Calculated properties

Formula; Symmetry; Theory; Remark; Result; measured
ScSF; Pmmn; vdW-DF; doubtful: it includes the strain energy of another functional's geometry; E_f -3.12 eV atom⁻¹; -
CoF3; Pm-3m; LDA+U; -; "density of states N(E) averaged over approximately E_F ± 0.2 eV 0.614 states/eV per atom; mean magnitude of the group velocity on the Fermi surface 2.191 10⁵ m/s; spin polarization around the Fermi energy -99.82 %; highest spin moment of any atom 3.246 μ_B"; CoF3 (rhombohedral VF3 type, R-3c): ordered moment = 4.4 μB (for Co, neutron diffraction)
MgHf3C; Pm-3m; PBEsol; without LO-TO splitting; highest phonon wavenumber at q = 0 (without LO–TO splitting) 611 cm^-1; -
Pb2BiInS5; Cmc21; HSE06; -; average volume per atom 25.6 Å³/atom; -